| Compound | Symmetry | System | Method | Result |
|---|---|---|---|---|
| RuAl2 | I4/mmm | +1.5% biaxial strain in the (100) plane, other dimensions held | hybrid DFT (HSE06) | total energy per atom referenced to zero strain 7.684 meV per atom; average in-plane stress (σxx + σyy)/2 (tensile > 0) 6.126 GPa |
| NbSi2O6 | P-31m, trigonal | -0.75% uniaxial strain along [0001] | PET-MAD-S 1.6 (machine-learned potential) | total energy per atom referenced to zero strain 0.438 meV per atom; uniaxial stress (+ tensile, − compressive) -2.176 GPa |
| Zn6STe5 | P3m1 | +3% biaxial strain in the (10-10) plane, other dimensions held | PET-OMat-S (machine-learned potential) | total energy per atom referenced to zero strain 15.56 meV per atom; average in-plane stress (σxx + σyy)/2 (tensile > 0) 2.772 GPa |
| Li5HCl4 | I4/mmm, tetragonal | +2% uniaxial strain along [110], other dimensions held | SevenNet-0+D3(BJ) (machine-learned potential) | total energy per atom referenced to zero strain 1.276 meV per atom; uniaxial stress (+ tensile, − compressive) 1.330 GPa |
| intermetallic Co2Pt2PdNi | P4mm, tetragonal | +1.5% biaxial strain in the (001) plane, other dimensions held | EAM (force field) | total energy per atom referenced to zero strain 7.737 meV per atom; average in-plane stress (σxx + σyy)/2 (tensile > 0) 6.246 GPa |
| LaZnSi2 | P21/m | +1.5% uniaxial strain along [100], other dimensions held | PET-OMat-S (machine-learned potential) | total energy per atom referenced to zero strain 1.643 meV per atom; uniaxial stress (+ tensile, − compressive) 1.672 GPa |
| wurtzite ZnS | P63mc | +1.5% biaxial strain in the (11-20) plane | Stillinger-Weber (force field) | total energy per atom referenced to zero strain 2.644 meV per atom; average in-plane stress (σxx + σyy)/2 (tensile > 0) 1.385 GPa |
| sodium oxide Na2O | Fd-3m, cubic | -1% biaxial strain in the (111) plane | r²SCAN+D3(BJ)-ATM | total energy per atom referenced to zero strain 0.477 meV per atom; average in-plane stress (σxx + σyy)/2 (tensile > 0) -0.186 GPa |